First-principles data

orthorhombic platinum silicide(110) slab (space group Pnma, #62), 7.6 Å film
functional: r2SCAN
electronic DOS in a window of about ±0.2 eV centered on the Fermi energy: 0.325 states/eV per atom

MgLaPdSi₂(100) slab (space group I4̄m2, #119), 8.3 Å film
functional: r2SCAN+D3(BJ)-ATM+SOC
electronic DOS in a window of about ±0.2 eV centered on the Fermi energy: 0.506 states/eV per atom

Zr₄NiS₈(100) slab (space group C2/m, #12), 8.4 Å film
functional: r2SCAN
electronic DOS in a window of about ±0.2 eV centered on the Fermi energy: 0.395 states/eV per atom

Pt₅Zn₂Al(100) slab (space group Pbam, #55), 8.1 Å film
functional: PBEsol
electronic DOS in a window of about ±0.2 eV centered on the Fermi energy: 0.531 states/eV per atom

SrMnGe (space group P4/nmm), (100) surface, 4.0 Å film
functional: PBEsol
electronic DOS in a window of about ±0.2 eV centered on the Fermi energy: 0.804 states/eV per atom
near-EF spin polarization: -25.50 %
maximum local spin moment: 2.773 Bohr magnetons

BaPdGe₃, (100)-cut slab, about 9 Å thick, with Ni for the outermost Pd
functional: r2SCAN
remark: doubtful
electronic DOS in a window of about ±0.2 eV centered on the Fermi energy: 0.434 states/eV per atom

Ag5In2Sn2 (space group P-1), (010) surface, 20.3 Å film
functional: r2SCAN
electronic DOS in a window of about ±0.2 eV centered on the Fermi energy: 0.326 states/eV per atom

Ta₆RhPt₅(001) slab (space group Immm, #71), 17.8 Å film
functional: r2SCAN+SOC
electronic DOS in a window of about ±0.2 eV centered on the Fermi energy: 0.675 states/eV per atom

MgAgZn₂(100) slab (space group I4̄m2, #119), 4.1 Å film
functional: MGGAC
remark: doubtful
electronic DOS in a window of about ±0.2 eV centered on the Fermi energy: 0.312 states/eV per atom

ZrCo₂As₂(100) slab (space group P4/nmm, #129), 5.9 Å film
functional: PBEsol
electronic DOS in a window of about ±0.2 eV centered on the Fermi energy: 0.938 states/eV per atom
near-EF spin polarization: -6.38 %
maximum local spin moment: 0.354 Bohr magnetons

CaMgIn(001) slab (space group Pnma, #62), 8.7 Å film
functional: r2SCAN+SOC
electronic DOS in a window of about ±0.2 eV centered on the Fermi energy: 0.844 states/eV per atom

TiFe₂In(110) slab (space group P4/mmm, #123), 6.4 Å film
functional: r2SCAN+SOC
remark: doubtful
electronic DOS in a window of about ±0.2 eV centered on the Fermi energy: 0.817 states/eV per atom
maximum local spin moment: 2.593 Bohr magnetons
highest atom-resolved orbital moment mL in absolute value: 0.060 Bohr magnetons

BaCaSb(001) slab (space group P4/nmm, #129), 17.6 Å film
functional: HSE12s
electronic DOS in a window of about ±0.2 eV centered on the Fermi energy: 1.581 states/eV per atom

ZrAuCu (space group P-6m2), (11-20) surface, 13.4 Å film
functional: r2SCAN+SOC
electronic DOS in a window of about ±0.2 eV centered on the Fermi energy: 0.807 states/eV per atom

SrMg5In6 (space group Cmmm), (010) surface, 21.2 Å film
functional: LDA
remark: doubtful
electronic DOS in a window of about ±0.2 eV centered on the Fermi energy: 0.504 states/eV per atom

Mg₂Zn₃Al₂(110) slab (space group C2/m, #12), 11.1 Å film
functional: HSE12
electronic DOS in a window of about ±0.2 eV centered on the Fermi energy: 0.282 states/eV per atom